First-principles data

crystal  space group  system  theory  remark  work function [eV]
Y₃Zn₂Si₄  C2/m  (001) facet, 15.7 Å thick  DFT (PBEsol)  -  4.3
CaScSe₂  -  slab cut parallel to the (100) plane, ~8 Å thick ({110} of the parent cubic lattice), outermost Ca replaced by Mg  DFT (PBEsol)  -  3.7
Sc4Zr  I4/m  (110) surface, 10.1 Å film  DFT (PBEsol)  -  3.0
Sr₅MgIn₄  P4/mmm  (110) facet, 5.7 Å thick  SCAN+rVV10  -  2.8
ordered PdIn₀.₅Ga₀.₅  P4/mmm  (110) facet, 6.5 Å thick  MVS  -  4.6
Sr3Bi2O  Cmcm  (110) surface, 11.3 Å film  HISS  doubtful  2.1
Sr₃Mg₂Al₄  C2/m  (110) facet, 8.8 Å thick  r2SCAN meta-GGA  -  3.0
MgBi2  C2/m  (001) surface, 8.6 Å film  vdW-DF3-opt2  -  4.3
ZrTe₃ (zirconium tritelluride)  -  neutral Zr on the Te site (Zr_Te) (next to 4 Zr) in a sheet, 32 atoms per supercell  DFT (PBEsol)  doubtful  4.9
Ni₂Cu₁₃  P1̄  (001) facet, 13.9 Å thick  HSE06 hybrid DFT  -  4.4
Fe₄Pt₅Ni  P4/mmm  (101) facet, 10.6 Å thick  HISS  -  4.5
BaNi3Ga2  P-1  (001) surface, 13.9 Å film  HSE06 hybrid DFT  -  3.0
CrMn₂C  Cmcm  (110) facet, 5.1 Å thick  DFT (PBEsol)  doubtful  4.2
SrLa₄Se₅  I4/mmm  (110) facet, 12.1 Å thick  vdW-DF3-opt1  -  2.6
TcCl3  C2/m  sheet, 3 layers  r2SCAN+D3(BJ)  -  5.6
V₂Pt₃  I4/mmm  (110) facet, 3.8 Å thick  HSEsol  -  5.0
MgAg3  -  (0001) film, about 7 Å thick, with Cd for the outermost Ag  WC  doubtful  4.1
HfGa₂  Cmmm  (010) facet, 12.7 Å thick  r2SCAN meta-GGA  -  3.9
Y₄PdCu₂Zn  -  slab cut parallel to the (112̄0) plane, ~7 Å thick ({110} of the parent cubic lattice), outermost Cu replaced by Au  DFT (PBEsol)  -  3.4
LaNiIn  P6̄2m  (101̄0) facet, 6.4 Å thick  r2SCAN meta-GGA  -  2.6
Ni2AgSi  P4/mmm  (110) surface, 9.7 Å film  rev-vdW-DF2  -  4.8
PuMn₂Si₂  I4/mmm  (100) facet, 5.7 Å thick  PBEsol+SOC  -  3.7
W₂IrPt  P4/mmm  (110) facet, 7.7 Å thick  DFT (PBEsol)  -  4.8
Ni₂AuSn₄  R3̄m  (101̄1) facet, 3.6 Å thick  r2SCAN meta-GGA  -  4.3